Relaxed structures from a DFT study of interstitial Be at the Frank partial of interstitial type in Si (Fd-3m)

They can include metastable forms and reference structures, such as a clean host or a free molecule. Learned potentials proposed many of the starting structures, and made any amorphous part.

The defect in the dipole's cell (BeSi624), relaxed in r2SCAN:
625
Lattice="20.0514 -20.3168 -0.0005 20.2121 20.3168 -0.0013 0 0 15.3992" pbc="T T T"
Si 25.358 -12.404 0.015
Si 25.37 -10.063 0.047
Si 18.647 -9.76 0.019
Si 14.135 -9.136 0.01
Si 20.893 -9.023 0.034
Si 14.142 -6.751 0.045
Si 30.116 4.326 0.017
Si 25.579 6.788 0.043
Si 18.803 9.02 0.032
Si 25.589 9.184 0.005
Si 21.051 9.771 0.016
Si 14.324 10.054 0.046
Si 14.333 12.399 0.005
Si 27.656 -9.54 0.086
Si 27.644 -7.163 0.09
Si 20.912 -6.676 0.069
Si 29.912 -6.594 0.088
Si 23.186 -6.005 0.08
Si 16.377 -5.888 0.064
Si 29.925 -4.207 0.078
Si 23.226 -3.639 0.112
Si 16.389 -3.51 0.112
Si 25.496 -2.94 0.114
Si 11.801 -2.806 0.12
Si 18.667 -2.736 0.116
Si 21.058 2.746 0.118
Si 23.343 3.524 0.109
Si 16.462 3.603 0.131
Si 23.346 5.906 0.063
Si 16.503 5.978 0.09
Si 9.782 6.555 0.121
Si 18.783 6.668 0.072
Si 12.047 7.135 0.106
Si 12.042 9.515 0.082
Si 25.537 -0.529 0.246
Be 27.704 -0.475 0.168
Si 18.72 -0.364 0.18
Si 20.998 0.373 0.174
Si 14.174 2.893 0.159
Si 28.106 3.03 0.169
Si 9.762 4.16 0.171
Si 14.179 0.474 0.273
Si 11.916 -0.292 0.424
Si 29.456 1.066 0.749
Si 8.293 -1.334 1.472
Si 6.005 -1.133 1.599
Si 33.604 1.174 1.567
Si 35.77 -1.92 1.729
Si 33.642 -1.086 1.658
Si 5.947 1.128 1.655
Si 3.836 1.955 1.742
Si 37.791 1.984 1.739
Si 22.073 18.351 1.734
Si 19.728 -19.145 1.754
Si 17.564 -15.99 1.848
Si 6.382 -4.758 1.843
Si 8.501 -3.627 1.843
Si 22.124 16.01 1.835
Si 19.924 19.161 1.753
Si 24.12 -16.064 1.871
Si 19.76 -15.201 1.861
Si 26.445 -13.258 1.939
Si 13.124 -13.114 1.899
Si 19.759 -12.87 1.902
Si 15.302 -12.182 1.906
Si 21.994 -12.144 1.918
Si 15.293 -9.835 1.936
Si 10.815 -9.551 1.905
Si 17.518 -8.998 1.95
Si 10.857 -7.176 1.895
Si 33.314 -4.729 1.875
Si 35.605 -4.23 1.856
Si 31.391 1.644 1.932
Si 6.365 4.735 1.897
Si 33.402 4.899 1.896
Si 28.851 7.251 1.917
Si 22.202 9.03 1.943
Si 28.888 9.624 1.908
Si 24.429 9.892 1.926
Si 17.703 12.156 1.91
Si 24.432 12.25 1.888
Si 19.937 12.886 1.894
Si 26.612 13.234 1.871
Si 13.245 13.259 1.927
Si 19.929 15.218 1.85
Si 28.742 -10.451 2.015
Si 22.016 -9.809 1.955
Si 24.293 -9.184 1.974
Si 30.997 -7.507 2.005
Si 24.315 -6.819 2.002
Si 17.528 -6.641 1.987
Si 26.6 -6.2 2.018
Si 12.981 -6.019 1.974
Si 19.788 -5.876 1.999
Si 26.627 -3.785 2.033
Si 12.97 -3.585 2.035
Si 19.822 -3.513 2.037
Si 28.915 -3.134 2.028
Si 22.11 -2.79 2.042
Si 15.232 -2.732 2.044
Si 24.508 2.736 2.03
Si 19.901 3.527 2.038
Si 26.769 3.63 2.046
Si 31.269 3.919 2.015
Si 19.928 5.892 1.999
Si 26.734 6.067 1.979
Si 13.115 6.202 2.034
Si 22.192 6.667 1.983
Si 15.395 6.824 2.011
Si 8.698 7.488 2.031
Si 15.414 9.188 1.973
Si 17.688 9.819 1.953
Si 10.957 10.432 2.01
Si 22.144 -0.41 2.104
Si 24.418 0.334 2.129
Si 17.578 0.422 2.112
Si 17.609 2.798 2.057
Si 10.797 3.154 2.13
Si 13.077 3.797 2.074
Si 15.31 -0.338 2.169
Si 10.875 0.718 2.424
Si 28.975 -0.658 2.462
Si 8.821 -0.066 3.335
Si 5.024 -1.922 3.545
Si 34.615 1.952 3.529
Si 2.868 -1.157 3.649
Si 30.95 0.08 3.576
Si 7.146 1.597 3.576
Si 20.747 -18.342 3.682
Si 32.592 -1.584 3.653
Si 36.804 -1.136 3.655
Si 2.833 1.155 3.665
Si 36.774 1.18 3.651
Si 18.896 18.36 3.674
Si 20.834 -16 3.78
Si 23.051 -15.264 3.798
Si 16.496 -15.217 3.792
Si 23.084 -12.95 3.84
Si 16.446 -12.893 3.825
Si 18.657 -12.091 3.834
Si 11.96 -10.197 3.837
Si 9.707 -6.525 3.81
Si 5.177 -4.21 3.759
Si 9.725 -4.137 3.792
Si 32.249 -3.869 3.807
Si 7.449 3.879 3.818
Si 34.547 4.243 3.799
Si 32.134 7.763 3.826
Si 27.74 10.274 3.833
Si 21.051 12.112 3.822
Si 27.782 12.635 3.804
Si 23.263 12.922 3.809
Si 16.611 12.964 3.829
Si 23.222 15.244 3.766
Si 16.633 15.281 3.782
Si 18.849 16.016 3.769
Si 25.363 -12.395 3.864
Si 25.379 -10.052 3.896
Si 18.659 -9.75 3.87
Si 27.664 -9.523 3.934
Si 14.125 -9.143 3.864
Si 20.908 -9.005 3.884
Si 27.658 -7.139 3.941
Si 14.138 -6.755 3.898
Si 20.931 -6.653 3.918
Si 29.919 -6.548 3.933
Si 23.212 -5.967 3.93
Si 16.374 -5.889 3.916
Si 29.946 4.292 3.892
Si 23.343 5.91 3.912
Si 16.504 5.978 3.938
Si 18.784 6.668 3.92
Si 29.974 6.653 3.867
Si 25.572 6.801 3.899
Si 18.804 9.02 3.88
Si 25.585 9.193 3.858
Si 12.042 9.517 3.931
Si 21.052 9.77 3.864
Si 14.325 10.054 3.894
Si 14.334 12.399 3.852
Si 29.931 -4.138 3.955
Si 23.257 -3.589 3.963
Si 16.387 -3.511 3.962
Si 25.547 -2.879 3.979
Si 11.8 -2.805 3.97
Si 18.666 -2.735 3.965
Si 18.719 -0.364 4.029
Si 20.997 0.375 4.019
Si 21.059 2.748 3.964
Si 14.174 2.892 4.007
Si 27.917 2.876 3.989
Si 23.345 3.527 3.95
Si 16.462 3.603 3.979
Si 9.762 4.16 4.02
Si 9.783 6.555 3.971
Si 12.047 7.136 3.955
Si 25.546 -0.453 4.086
Si 14.177 0.473 4.121
Si 27.807 0.353 4.237
Si 11.915 -0.292 4.272
Si 8.29 -1.333 5.323
Si 6.001 -1.133 5.449
Si 5.943 1.127 5.505
Si 33.697 1.167 5.474
Si 31.411 1.381 5.483
Si 19.73 -19.146 5.6
Si 35.869 -1.944 5.612
Si 33.775 -1.095 5.571
Si 3.832 1.955 5.592
Si 37.796 1.984 5.587
Si 22.068 18.351 5.58
Si 19.917 19.159 5.598
Si 24.12 -16.064 5.72
Si 17.579 -15.99 5.707
Si 19.77 -15.201 5.715
Si 13.094 -13.185 5.739
Si 10.856 -7.172 5.748
Si 6.38 -4.756 5.695
Si 33.33 -4.735 5.731
Si 35.624 -4.243 5.711
Si 8.5 -3.626 5.694
Si 31.2 3.691 5.744
Si 6.365 4.736 5.745
Si 33.325 4.806 5.72
Si 24.43 12.252 5.74
Si 19.939 12.884 5.742
Si 26.61 13.237 5.725
Si 19.93 15.217 5.698
Si 22.124 16.009 5.684
Si 26.447 -13.256 5.787
Si 19.764 -12.869 5.753
Si 15.277 -12.217 5.751
Si 21.998 -12.143 5.768
Si 15.281 -9.86 5.783
Si 22.018 -9.807 5.805
Si 10.81 -9.546 5.76
Si 24.293 -9.183 5.823
Si 17.51 -9.01 5.798
Si 31.002 -7.491 5.847
Si 17.525 -6.649 5.835
Si 12.979 -6.017 5.826
Si 19.788 -5.878 5.846
Si 19.927 5.892 5.849
Si 26.724 6.07 5.834
Si 22.189 6.667 5.834
Si 28.825 7.277 5.789
Si 22.2 9.031 5.794
Si 15.416 9.187 5.821
Si 28.88 9.643 5.771
Si 17.69 9.819 5.801
Si 24.426 9.895 5.781
Si 17.705 12.156 5.757
Si 13.254 13.256 5.779
Si 28.745 -10.447 5.861
Si 24.314 -6.818 5.852
Si 26.594 -6.201 5.869
Si 26.629 -3.791 5.896
Si 12.968 -3.584 5.885
Si 19.82 -3.515 5.884
Si 28.906 -3.141 5.928
Si 22.11 -2.786 5.893
Si 15.23 -2.731 5.894
Si 22.14 -0.409 5.948
Si 17.609 2.798 5.906
Si 24.482 2.752 5.895
Si 19.9 3.528 5.886
Si 26.736 3.631 5.901
Si 13.079 3.793 5.922
Si 13.117 6.197 5.88
Si 15.397 6.823 5.86
Si 8.7 7.491 5.879
Si 10.958 10.442 5.852
Si 15.307 -0.337 6.018
Si 17.574 0.423 5.959
Si 24.412 0.352 5.992
Si 10.798 3.152 5.979
Si 28.823 -0.695 6.236
Si 10.875 0.717 6.273
Si 8.821 -0.065 7.184
Si 30.842 0.07 7.269
Si 5.018 -1.92 7.396
Si 7.145 1.596 7.425
Si 34.668 1.955 7.42
Si 20.741 -18.344 7.535
Si 32.532 -1.581 7.461
Si 2.859 -1.158 7.5
Si 36.852 -1.139 7.538
Si 2.828 1.154 7.515
Si 36.815 1.175 7.515
Si 18.932 18.354 7.544
Si 20.839 -16.003 7.633
Si 23.054 -15.266 7.649
Si 16.479 -15.218 7.632
Si 5.175 -4.207 7.61
Si 9.724 -4.136 7.643
Si 34.524 4.244 7.632
Si 23.221 15.245 7.617
Si 16.643 15.271 7.638
Si 18.858 16.011 7.622
Si 23.083 -12.953 7.689
Si 16.441 -12.897 7.67
Si 25.363 -12.398 7.712
Si 18.653 -12.094 7.68
Si 11.959 -10.215 7.68
Si 25.377 -10.055 7.744
Si 18.655 -9.754 7.718
Si 14.121 -9.154 7.71
Si 20.903 -9.009 7.732
Si 14.136 -6.763 7.745
Si 9.705 -6.523 7.662
Si 32.252 -3.874 7.651
Si 7.447 3.878 7.666
Si 29.97 4.194 7.681
Si 29.991 6.585 7.679
Si 32.129 7.738 7.663
Si 18.804 9.02 7.731
Si 25.582 9.19 7.713
Si 21.052 9.769 7.716
Si 14.327 10.05 7.743
Si 27.732 10.281 7.692
Si 21.05 12.111 7.673
Si 14.34 12.394 7.704
Si 27.778 12.64 7.66
Si 23.261 12.923 7.661
Si 16.617 12.956 7.681
Si 27.662 -9.53 7.782
Si 27.657 -7.148 7.788
Si 20.926 -6.659 7.767
Si 29.921 -6.569 7.786
Si 23.205 -5.974 7.78
Si 16.371 -5.894 7.763
Si 29.939 -4.169 7.812
Si 23.245 -3.598 7.815
Si 16.385 -3.515 7.81
Si 25.531 -2.891 7.833
Si 11.799 -2.805 7.82
Si 18.663 -2.738 7.813
Si 21.047 2.749 7.819
Si 27.906 2.832 7.826
Si 23.326 3.53 7.816
Si 16.466 3.602 7.831
Si 23.336 5.912 7.768
Si 16.505 5.978 7.789
Si 9.783 6.552 7.818
Si 18.785 6.667 7.772
Si 25.567 6.795 7.757
Si 12.049 7.128 7.798
Si 12.046 9.506 7.768
Si 25.516 -0.467 7.95
Si 18.713 -0.365 7.874
Si 20.987 0.376 7.865
Si 14.176 2.893 7.858
Si 9.761 4.158 7.869
Si 14.178 0.474 7.972
Si 11.915 -0.292 8.123
Si 27.775 0.302 8.081
Si 8.289 -1.332 9.172
Si 31.379 1.367 9.201
Si 6 -1.132 9.298
Si 33.666 1.155 9.309
Si 33.718 -1.109 9.396
Si 5.943 1.128 9.355
Si 3.83 1.953 9.441
Si 22.077 18.351 9.443
Si 19.737 -19.147 9.463
Si 17.569 -15.992 9.549
Si 6.378 -4.752 9.547
Si 8.499 -3.624 9.544
Si 35.827 -1.944 9.451
Si 37.803 1.983 9.456
Si 22.125 16.01 9.537
Si 19.929 19.159 9.469
Si 24.12 -16.067 9.571
Si 19.762 -15.203 9.56
Si 26.444 -13.262 9.635
Si 13.088 -13.194 9.582
Si 19.759 -12.873 9.6
Si 15.271 -12.222 9.597
Si 21.993 -12.149 9.616
Si 15.277 -9.866 9.63
Si 10.811 -9.559 9.602
Si 17.505 -9.015 9.646
Si 10.856 -7.182 9.593
Si 33.332 -4.739 9.578
Si 35.624 -4.248 9.558
Si 31.199 3.665 9.573
Si 6.364 4.732 9.595
Si 33.315 4.798 9.561
Si 28.843 7.227 9.613
Si 22.2 9.029 9.648
Si 28.888 9.607 9.605
Si 24.425 9.892 9.634
Si 17.706 12.153 9.612
Si 24.429 12.251 9.592
Si 19.939 12.883 9.595
Si 13.253 13.249 9.625
Si 26.606 13.242 9.578
Si 19.933 15.215 9.552
Si 28.743 -10.459 9.708
Si 22.012 -9.814 9.653
Si 24.287 -9.193 9.671
Si 31.01 -7.545 9.676
Si 24.305 -6.831 9.7
Si 17.519 -6.654 9.683
Si 26.587 -6.221 9.716
Si 12.979 -6.023 9.673
Si 19.78 -5.885 9.695
Si 26.62 -3.815 9.741
Si 12.968 -3.588 9.734
Si 19.81 -3.522 9.733
Si 22.096 -2.796 9.743
Si 15.231 -2.733 9.743
Si 24.479 2.737 9.748
Si 19.904 3.527 9.747
Si 26.742 3.596 9.749
Si 19.928 5.892 9.703
Si 26.73 6.043 9.681
Si 13.115 6.201 9.732
Si 22.191 6.665 9.693
Si 15.396 6.822 9.71
Si 8.697 7.482 9.727
Si 15.415 9.185 9.672
Si 17.689 9.817 9.653
Si 10.964 10.407 9.691
Si 28.902 -3.181 9.766
Si 22.109 -0.418 9.797
Si 24.366 0.338 9.84
Si 17.577 0.422 9.811
Si 17.611 2.798 9.761
Si 10.797 3.153 9.829
Si 13.078 3.796 9.772
Si 15.309 -0.338 9.868
Si 28.806 -0.731 10.053
Si 10.876 0.718 10.123
Si 8.821 -0.065 11.033
Si 30.823 0.093 11.027
Si 5.027 -1.919 11.25
Si 32.488 -1.582 11.3
Si 7.146 1.597 11.274
Si 34.622 1.943 11.267
Si 20.748 -18.344 11.391
Si 2.871 -1.156 11.356
Si 36.808 -1.142 11.384
Si 2.835 1.156 11.37
Si 36.779 1.172 11.365
Si 18.9 18.357 11.394
Si 20.831 -16.004 11.482
Si 23.048 -15.27 11.498
Si 16.475 -15.223 11.477
Si 23.077 -12.959 11.538
Si 16.436 -12.901 11.516
Si 18.648 -12.1 11.528
Si 11.96 -10.216 11.526
Si 9.707 -6.526 11.507
Si 5.174 -4.206 11.463
Si 9.725 -4.138 11.49
Si 32.24 -3.885 11.491
Si 7.448 3.879 11.517
Si 29.978 4.17 11.525
Si 34.522 4.237 11.471
Si 30 6.568 11.522
Si 32.13 7.737 11.508
Si 27.743 10.265 11.528
Si 21.05 12.112 11.525
Si 27.784 12.629 11.502
Si 23.261 12.924 11.512
Si 16.613 12.958 11.533
Si 23.221 15.246 11.469
Si 16.64 15.273 11.489
Si 18.854 16.012 11.472
Si 25.356 -12.409 11.561
Si 25.367 -10.071 11.592
Si 18.649 -9.76 11.566
Si 27.652 -9.551 11.628
Si 14.121 -9.154 11.558
Si 20.896 -9.019 11.581
Si 27.645 -7.179 11.633
Si 14.136 -6.763 11.594
Si 20.915 -6.669 11.615
Si 29.924 -6.652 11.601
Si 23.191 -5.992 11.628
Si 16.371 -5.895 11.613
Si 29.945 -4.294 11.596
Si 23.349 5.904 11.622
Si 16.503 5.978 11.64
Si 18.783 6.668 11.623
Si 25.583 6.783 11.606
Si 18.802 9.02 11.583
Si 25.589 9.181 11.561
Si 12.043 9.51 11.627
Si 21.05 9.77 11.567
Si 14.326 10.048 11.593
Si 14.337 12.391 11.553
Si 23.229 -3.617 11.662
Si 16.384 -3.515 11.66
Si 25.513 -2.931 11.678
Si 11.8 -2.805 11.669
Si 18.662 -2.739 11.665
Si 18.714 -0.366 11.729
Si 20.99 0.372 11.726
Si 21.063 2.745 11.678
Si 27.922 2.778 11.67
Si 14.173 2.894 11.708
Si 23.355 3.519 11.683
Si 16.462 3.602 11.681
Si 9.762 4.159 11.72
Si 9.781 6.553 11.67
Si 12.047 7.131 11.653
Si 25.464 -0.506 11.777
Si 14.179 0.474 11.821
Si 27.707 0.214 11.874
Si 11.916 -0.292 11.972
Si 8.295 -1.333 13.022
Si 31.319 1.366 13.008
Si 6.008 -1.132 13.151
Si 33.661 -1.107 13.25
Si 5.948 1.128 13.207
Si 33.612 1.155 13.16
Si 19.726 -19.146 13.31
Si 35.785 -1.936 13.307
Si 3.837 1.955 13.294
Si 37.789 1.981 13.298
Si 22.071 18.352 13.288
Si 19.922 19.16 13.309
Si 24.119 -16.064 13.421
Si 17.559 -15.994 13.399
Si 19.753 -15.209 13.411
Si 13.093 -13.185 13.427
Si 15.275 -12.219 13.444
Si 10.815 -9.553 13.449
Si 10.857 -7.178 13.441
Si 6.382 -4.758 13.394
Si 33.326 -4.743 13.417
Si 35.616 -4.244 13.407
Si 8.502 -3.627 13.393
Si 31.213 3.671 13.43
Si 6.364 4.734 13.446
Si 33.325 4.804 13.4
Si 24.432 12.25 13.439
Si 19.937 12.885 13.445
Si 26.612 13.234 13.422
Si 19.929 15.217 13.403
Si 22.123 16.01 13.387
Si 26.443 -13.259 13.487
Si 19.75 -12.88 13.45
Si 21.983 -12.162 13.466
Si 15.279 -9.862 13.479
Si 21.996 -9.832 13.503
Si 24.268 -9.222 13.52
Si 17.507 -9.014 13.495
Si 31 -7.521 13.547
Si 24.274 -6.871 13.548
Si 17.52 -6.653 13.533
Si 12.981 -6.02 13.522
Si 19.782 -5.885 13.546
Si 28.864 -3.402 13.504
Si 26.753 6.036 13.533
Si 22.191 6.667 13.537
Si 28.861 7.232 13.457
Si 22.201 9.03 13.495
Si 15.413 9.188 13.523
Si 28.893 9.611 13.451
Si 17.687 9.819 13.504
Si 24.428 9.892 13.478
Si 17.703 12.156 13.463
Si 13.248 13.248 13.473
Si 28.741 -10.454 13.562
Si 26.546 -6.281 13.56
Si 26.571 -3.903 13.583
Si 12.969 -3.586 13.583
Si 19.813 -3.521 13.584
Si 22.1 -2.799 13.595
Si 15.231 -2.732 13.594
Si 24.526 2.715 13.617
Si 17.608 2.798 13.609
Si 19.9 3.527 13.592
Si 26.811 3.582 13.602
Si 13.077 3.796 13.624
Si 19.928 5.891 13.551
Si 13.115 6.202 13.584
Si 15.394 6.824 13.561
Si 8.697 7.486 13.58
Si 10.958 10.423 13.556
Si 28.647 -1.086 13.684
Si 22.133 -0.419 13.653
Si 15.309 -0.338 13.719
Si 24.405 0.31 13.715
Si 17.577 0.422 13.663
Si 10.797 3.154 13.68
Si 10.878 0.719 13.973
Si 30.575 -0.181 14.541
Si 8.825 -0.065 14.884
Si 5.026 -1.921 15.096
Si 32.408 -1.585 15.149
Si 7.15 1.597 15.126
Si 34.611 1.966 15.085
Si 20.746 -18.343 15.235
Si 2.869 -1.157 15.201
Si 36.81 -1.136 15.219
Si 2.833 1.155 15.217
Si 36.767 1.179 15.208
Si 18.901 18.359 15.236
Si 20.832 -16.002 15.33
Si 23.049 -15.267 15.349
Si 16.469 -15.219 15.33
Si 5.177 -4.209 15.309
Si 9.726 -4.139 15.34
Si 32.234 -3.892 15.331
Si 34.508 4.256 15.328
Si 23.222 15.245 15.316
Si 16.632 15.279 15.34
Si 18.848 16.016 15.322
Si 23.078 -12.955 15.389
Si 16.434 -12.896 15.369
Si 18.646 -12.099 15.38
Si 11.975 -10.181 15.377
Si 9.709 -6.528 15.357
Si 7.448 3.88 15.367
Si 30.05 6.674 15.384
Si 32.174 7.789 15.363
Si 27.744 10.265 15.376
Si 21.051 12.112 15.373
Si 27.785 12.628 15.35
Si 23.262 12.923 15.359
Si 16.61 12.963 15.383
